Calculated properties

r²SCAN+rVV10 predicts that an inhibitor layer of (dimethylamino)dimethyl(octyl)silane (bound by SiMe2(nOct)(NMe2) → SiC12H28N* + ½ H2) on bare TiN(100) (1.78 nm² cell, 0.6 molecules per nm²) (remark: this layer may not form) has a work function of 2.56 eV.